Simulation summary

HSE06 on r²SCAN geometries run on reduced-density amorphous InGaZnO4 (ρ = 5.53 g cm⁻³), Ga atom (bonded to 4 O at 1.84 to 1.86 Å), defect-free quenched configuration #6 (remark: such values missed their lab check; a learned potential made the glass) finished: nuclear quadrupole coupling constant C_Q of ⁷¹Ga = -18.1 MHz